Computed values

Ni2MnGa (I4/mmm); MS0; net magnetization: 1.1 Bohr magnetons per atom; vs measured: Ni2MnGa (Fm-3m): saturation moment per atom 1.05 μB
SrCuPtGe2 (I-4m2), (100) surface, 6.4 Å film; HISS (remark: doubtful); DOS near E$_{F}$ (about ±0.2 eV): 0.391 states/eV per atom
Mg$_{3}$Pd$_{12}$Al (P4/mmm, #123), neutral Pd vacancy ($\mathrm{V_{Pd}}$) (site 2 of 5), 32-atom cell, μ$_{i}$ = μ$_{i}$(pure element); DFT (PBEsol); formation enthalpy: 1.2 eV
Ga$_{6}$P$_{3}$As$_{2}$Sb (Pmm2, #25), neutral Ga vacancy ($\mathrm{V_{Ga}}$) (site 3 of 6), 24-atom supercell; r2SCAN meta-GGA; average nearest-neighbor outward relaxation at the defect site: -0.034 angstrom; maximum host-atom displacement: 0.180 angstrom
Mo$_{6}$Cr$_{7}$ (R$\bar{3}$m, #166); r2SCAN meta-GGA; DOS near E$_{F}$ (about ±0.4 eV): 1.055 states/eV per atom
TiPd2 (I4/mmm); LDA (VWN); DOS near E$_{F}$ (about ±0.4 eV): 0.665 states/eV per atom
V$_{2}$Ni$_{3}$(100) slab (Cmcm, #63), 12.6 Å thick layer; r2SCAN meta-GGA; surface formation energy: 2.8 J/m^2
MgAgCl$_{3}$(11$\bar{2}$0) slab (R$\bar{3}$, #148), 6.5 Å thick layer; HISS (remark: doubtful: it includes the strain energy of another functional's geometry); surface formation energy: 0.2 J/m^2
CaPdZn$_{11}$ (P$\bar{1}$, #2), Cu-on-Zn substitution ($\mathrm{Cu_{Zn}}$) (next to 1 Ca, 1 Pd and 12 Zn), 1/22 substitution; DFT (PBEsol); DOS near E$_{F}$ (about ±0.4 eV): 0.335 states/eV per atom
Sc$_{4}$CSe$_{2}$S (Cmmm, #65); HSE06 hybrid DFT; calculated band gap: 0.0 eV
Sr$_{2}$CaAu$_{2}$ (P4/mbm, #127), Ta-on-Ca substitution ($\mathrm{Ta_{Ca}}$), 1/6 substitution; HSE06 hybrid DFT (remark: doubtful: it includes the strain energy of another functional's geometry); substitution energy E$_{sub}$: 3.7 eV
WMoCu2Al8 (P312), neutral Cu vacancy (next to 9 Al and 3 Mo), 36-atom cell; r2SCAN meta-GGA; average nearest-neighbor outward relaxation at the defect site: 0.002 angstrom; maximum host-atom displacement: 0.108 angstrom